First-principles data

According to DFT-r2SCAN, AgLi2Pd3 in P-3m1 has an average volume per atom of 14.5 Å³/atom.

At the DFT-r2SCAN level, H4Li4Pd in P4/nmm shows a mass density of 2.79 g/cm3, a formation energy ΔE_cp relative to the most competing phases of 9 meV per atom, an E_coh of 2.65 eV per atom and an electronic DOS g(E_F) of 0.04 per eV per atom.

According to rev-vdW-DF2, Br2OsY2 in R3m (without spin polarization) has a formation energy from the elements of -0.94 eV per atom.

According to DFT-r2SCAN, AlCoZr in P-62m has a largest atomic magnetic moment of 1.01 μB, a μ_0M_s of 0.00 T, a Fermi-level spin polarization magnitude of 0.0 % and a magnetic energy difference ΔE = E_other − E_FM (lowest-energy other order) of -34 meV per magnetic atom.

According to r2SCAN+U, CrF6LiNa2 in Fm-3m has an average volume per atom of 11.3 Å³/atom.

According to DFT-r2SCAN, RhSe3Y in Cmcm has a formation energy from the elements of -1.30 eV per atom.

According to r2SCAN+rVV10, BrF7Ge in Amm2 has a mass density of 3.42 g/cm3, a formation energy ΔE_cp relative to the most competing phases of 61 meV per atom and an E_coh of 3.12 eV per atom.

According to DFT-HSE06, CsNbO9W2 in Cmm2 has a magnetic moment per atom of 0.00 μB/atom.

According to G0W0@r2SCAN, before the exciton, AuKS2 in P4/mbm has a calculated G₀W₀ quasiparticle gap (excitonic effects neglected) of 2.32 eV.

At the DFT-r2SCAN level, BiCuO2 in P21/m (remark: without LO-TO splitting) shows a highest optical phonon frequency at Γ of 640 cm-1.

At the DFT-r2SCAN level, NiP in Pbca shows a mass density of 5.96 g/cm3, a formation energy ΔE_cp relative to the most competing phases of 17 meV per atom, an E_coh of 4.49 eV per atom and an electronic DOS g(E_F) of 0.29 per eV per atom.

According to a calculation of effective masses (r2SCAN on HSE06+D3's structure, without spin-orbit coupling), Br2SeSn2 in R-3m has a smallest principal effective mass of holes of 0.37 m0, a maximum eigenvalue of the hole effective-mass tensor of 0.52 m0, a VB1–VB2 splitting at the VBM of 2.15 eV, a smallest vertical gap to the next band up among states near the conduction band edge of 1.15 eV and a smallest energy separation to the next band among states near the valence band maximum of 1.80 eV.